DFT results

La2S2HF (P-6m2, no. 187) (lattice fixed to that of La2Se2HF) was studied in HSE06 hybrid DFT, where its calculated direct gap Eg,dir equals 3.410 eV, its mh* (harmonic average over directions) equals 0.970 mₑ, its G_VRH equals 37.18 GPa, its VRH Young's modulus equals 93.11 GPa, its elastic stiffness constant C11 equals 133.9 GPa and its elastic stiffness constant C12 equals 64.82 GPa.
davemaoite (CaSiO3) (Pm-3m, no. 221) was studied in GGA-PBEsol, where its calculated direct gap Eg,dir equals 5.008 eV.
Within M06-2X, Hf4ZrTiN4O6 (Cm, no. 8) (at 6 GPa) is found to have a calculated direct gap Eg,dir of 6.751 eV and a median ħω of optical transitions of 12.06 eV.
SrCaF4 (strontium calcium fluoride) (P4/mmm, no. 123) (-2% biaxial strain parallel to (001)) was studied in HSE06 hybrid DFT, where its calculated direct gap Eg,dir equals 9.201 eV, its mh* (harmonic average over directions) equals 2.051 mₑ, its energy relative to the unstrained structure equals 5.990 meV/atom and its mean in-plane stress (negative in compression) equals -3.288 GPa.
Within HSE06 hybrid DFT, RbBrCl2 (R-3m) (-1% biaxial strain in the (0001) plane) is found to have a calculated direct gap Eg,dir of 4.066 eV, a mh* (harmonic average over directions) of 2.238 mₑ, an energy relative to the unstrained structure of 0.651 meV/atom and a mean in-plane stress (negative in compression) of -0.244 GPa.
Cs6H2ClF3 (Cm, no. 8) was studied in DD-r2SCANH+SOC, where its calculated direct gap Eg,dir equals 6.163 eV.
C7H8Te (P2_1, no. 4) was studied in HSE12, where its calculated direct gap Eg,dir equals 3.939 eV.
HfTi3O8 (hafnium titanium oxide) (C2/m, no. 12) was studied in GGA-PBEsol, where its calculated direct gap Eg,dir equals 1.937 eV.
Within DFT-LDA, SiF4 (I-43m) is found to have a calculated direct gap Eg,dir of 8.347 eV.
C2HCl5 (P2_1/c, no. 14) was studied in DD-RSH-CAM, where its calculated direct gap Eg,dir equals 9.112 eV.
Within DD-r2SCANH, rhombohedral S (R-3, no. 148) (-1.5% biaxial strain parallel to (11-20)) is found to have a calculated direct gap Eg,dir of 4.076 eV and a median ħω of optical transitions of 8.096 eV.
Experiment gives MgTi2O5 (Cmcm) a band gap of 3.4 eV (pseudobrookite). Within EV93, pseudobrookite-type MgTi2O5 is found to have a calculated direct gap Eg,dir of 3.003 eV.
Within B1WC, Ag2Te (silver telluride) (Cmcm, no. 63) is found to have a calculated direct gap Eg,dir of 1.178 eV.
Within HSE06 hybrid DFT, RaAg2SiS4 (I222, no. 23) is found to have a calculated direct gap Eg,dir of 2.582 eV and a mh* (harmonic average over directions) of 0.472 mₑ.
Within vdW-DF-cx, C8H12N4 (P-1) (+2.4% uniaxial strain along [001]) is found to have a calculated direct gap Eg,dir of 3.044 eV.
Mg4WTe3O16 (C2, no. 5) was studied in RS-DDH, where its calculated direct gap Eg,dir equals 5.117 eV.